Simulation summary

rev-vdW-DF2 gives CCO adsorbed on Rh(211) with a precoverage of 3.7 CHC nm⁻² (cell cross-section 1.07 nm^2) a shortest bond from adsorbate C to surface Rh of 1.97 Å, a C-C bond length within the adsorbate of 1.40 Å and a C-O bond length within the adsorbate of 1.19 Å.